DFT results

[r²SCAN+D3(BJ)-ATM] Mg3ZnSn2O8 [Imm2], neutral Zn-on-Sn antisite, 28-atom cell: total magnetization of the cell = 2 μ_B, maximum local spin moment = 0.328 μ_B
[MVS] LaFe3B4O12 [R32], S substituting for O (site 3 of 3), 8.33% S (remark: not the ground state): total magnetization of the cell = 15 μ_B, maximum local spin moment = 4.210 μ_B
[HLE16] rock-salt PbTe, Er substituting for Pb, 1 in 16 (remark: doubtful): total magnetization of the cell = 2 μ_B, maximum local spin moment = 1.937 μ_B
[GGA-PBEsol] scandium aluminate perovskite, Ta at the Al position (TaAl), 1 out of 8: total magnetization of the cell = 2 μ_B
[BEEF-vdW] Cl6 Ge1 Li2 Pb1 [R3], neutral Ge antisite on the Li site (GeLi) (site 2 of 2), supercell size: 40 atoms: total magnetization of the cell = 0.999 μ_B, maximum local spin moment = 0.112 μ_B
[r²SCAN] R-phase bismuth ferrite, Hf at the Bi position (HfBi), 1 out of 6 (remark: doubtful): total magnetization of the cell = 0.402 μ_B, maximum local spin moment = 3.890 μ_B
[r²SCAN] K2 O6 Sn1 Te1 [R3], neutral vacancy on the K sublattice (VK) (site 2 of 2), supercell size: 40 atoms: total magnetization of the cell = 1 μ_B, maximum local spin moment = 0.068 μ_B
[PBEsol+U] MgLa2PtO6 [P21/c], Cu substituting for Mg, 1 in 4: total magnetization of the cell = 1 μ_B, maximum local spin moment = 0.722 μ_B
[BEEF-vdW] ordered Cd₀.₄Hg₀.₂Zn₀.₄Se [R3m], Sb at the Se position (SbSe) (next to 3 Cd and 1 Zn), 1 out of 20 (remark: doubtful: the moment doesn't fit the electron count, so bands are partly filled on this k-mesh): total magnetization of the cell = 0.737 μ_B, maximum local spin moment = 0.166 μ_B
[HSE06+SOC] I6 Mn1 Sb1 Tl1 [P312], neutral vacancy on the I sublattice (VI), supercell size: 27 atoms (remark: doubtful): total magnetization of the cell = 15.97 μ_B
[HISS] 1T-vanadium diselenide, I at the Se position (I_Se), 1 out of 18: total magnetization of the cell = 11.05 μ_B, maximum local spin moment = 1.945 μ_B
[r²SCAN+D3(BJ)] SrCa3O4 [Pm-3m], Ag substituting for Sr, 1 in 4: total magnetization of the cell = 1 μ_B, maximum local spin moment = 0.352 μ_B